Calculated properties

Q: What does PBEsol give for La2GaAlO6 (P4/mmm) (at 2.5 GPa)?
A: The lattice constant a is 3.806 Å, the lattice constant c is 7.613 Å, the density is 7.084 g/cm³, the mean distance to the nearest neighbour is 2.042 Å, the shortest distance from La to its first shell of neighbours is 2.678 Å and the longest distance from La to its first shell of neighbours is 2.706 Å.

Q: What does HSE06@PBE give for orthorhombic SnCs2Br3I3 (Fmm2, orthorhombic) (+2.4% biaxial strain in the (100) plane, other dimensions held)?
A: The calculated band gap is 1.4 eV.
When unstrained SnCs2Br3I3 (cubic, Fm-3m) is measured, the band gap is 1.43 eV.